First-principles data

free-standing (101) slab of polar orthorhombic (Pca21) ZrO2 with 8 cation layers, polar axis c, with 1 × (O replaced by N on the positive face and O replaced by F on the negative face) per 37 Å² cell by r2SCAN+rVV10 (remark: not checked against measurements) -> ⟨d_bond⟩ in cation layer 1 from the P+ face 2.084 Å, ⟨d_bond⟩ in cation layer 2 from the P+ face 2.144 Å, ⟨d_bond⟩ in cation layer 3 from the P+ face 2.152 Å, ⟨d_bond⟩ in cation layer 4 from the P+ face 2.144 Å, ⟨d_bond⟩ in cation layer 5 from the P+ face 2.143 Å, ⟨d_bond⟩ in cation layer 6 from the P+ face 2.146 Å
free-standing (111) slab of polar orthorhombic (Pca21) Hf0.5Zr0.5O2 with 5 cation layers, polar axis c, Hf and Zr in alternate planes, with 2 H2O taken up on each face per 45 Å² cell by r2SCAN+rVV10 (remark: not checked against measurements) -> ⟨d_bond⟩ in cation layer 1 from the P+ face 2.124 Å, ⟨d_bond⟩ in cation layer 2 from the P+ face 2.134 Å, ⟨d_bond⟩ in cation layer 3 from the P+ face 2.131 Å, ⟨d_bond⟩ in cation layer 4 from the P+ face 2.131 Å, ⟨d_bond⟩ in cation layer 5 from the P+ face 2.130 Å
unsupported (-101) nanosheet comprising 8 cationic layers of m-HfO2 (P21/c), at -3% biaxial strain, bare by r2SCAN+rVV10 (remark: not checked against measurements) -> mean bond length in cation plane 1 from each surface, averaged over both sides 2.066 Å, mean bond length in cation plane 2 from each surface, averaged over both sides 2.113 Å, mean bond length in cation plane 3 from each surface, averaged over both sides 2.113 Å, mean bond length in cation plane 4 from each surface, averaged over both sides 2.110 Å